DFT results

Q: What does MACE-MPA-0 (machine-learned potential) give for the (110) surface of Ag3CuAl3 in I4mm (10.5 Å film)?
A: The surface energy σ is 0.86 J/m^2.

Q: What does vdW-DF2 give for the (010) surface of CrRu2 in Pnma (6.0 Å film) (remark: doubtful: it includes the strain energy of another functional's geometry)?
A: The surface energy σ is 1.99 J/m^2.

Task: estimate the r2SCAN+D3(BJ) result for a (11-20)-oriented surface of GaRhSr2 in R3m (10.7 Å film).
Answer: surface energy σ 0.82 J/m^2

Q: What does r2SCAN+rVV10 give for a (10-11)-oriented surface of Ni7Mo6 in R-3m (8.0 Å film)?
A: The surface energy σ is 3.30 J/m^2.

Q: What does PET-OMAD-S (machine-learned potential) give for a (110)-oriented surface of Al3Zr2 in P4/m (14.0 Å film)?
A: The surface energy σ is 2.16 J/m^2.

Task: estimate the GGA-PBEsol result for a (100)-oriented surface of Zn2Au2La in I4/mmm (4.1 Å film).
Answer: surface energy σ 1.16 J/m^2

Q: What does HSE06 give for a (101)-oriented surface of AgNi2La2 in P4/mbm (6.8 Å film) (remark: doubtful: it includes the strain energy of another functional's geometry)?
A: The surface energy σ is 1.07 J/m^2.

Q: What does PET-OMAD-S (machine-learned potential) give for the (001) surface of Y5GeTe4 in I4/m (12.0 Å film)?
A: The surface energy σ is 0.48 J/m^2.